Zr2InN (P63/mmc) by DFT (LDA) -> electronic density of states near the Fermi level (within about 0.2 eV) 0.406 states/eV per atom
HfVCr2N2 (Amm2) by DFT-PBEsol -> electronic density of states near the Fermi level (within about 0.2 eV) 0.944 states/eV per atom, spin polarisation near the Fermi level 6.48 %, max. atomic spin moment m_s 0.596 μB
BaCu2O2 (I41/amd), +3% biaxial strain in the (110) plane, other dimensions held by rigid-ion Morse (force field) (remark: doubtful: it relaxed to a cell whose proportions differ from the given one's by over 8%) -> energy relative to the unstrained structure 11.22 meV per atom, mean in-plane normal stress in the tension-positive convention 3.405 GPa
orthorhombic MnFe₅PtCo (Amm2, orthorhombic), under 7.5 GPa pressure by TASK -> electronic density of states near the Fermi level (within about 0.2 eV) 0.424 states/eV per atom, spin polarisation near the Fermi level -45.14 %, max. atomic spin moment m_s 3.494 μB
orthorhombic ordered In₀.₆Al₀.₄As₀.₆Sb₀.₄ (Imm2, orthorhombic) by PET-OMat-S (machine-learned potential) -> K_0 49 GPa
rhombohedral Hf₅C₄O (R-3m, rhombohedral) by optB88-vdW -> electronic density of states near the Fermi level (within about 0.2 eV) 0.275 states/eV per atom
monoclinic Pd₂PtGa₂ (C2, monoclinic) by DFT-r2SCAN -> mean Ga-site bond distance (CN = 7) 2.546 angstrom
trigonal InAl₅AsSb₅ (P3m1, trigonal) by AM05 (remark: doubtful: it includes the strain energy of another functional's geometry) -> E_form -0.10 eV per atom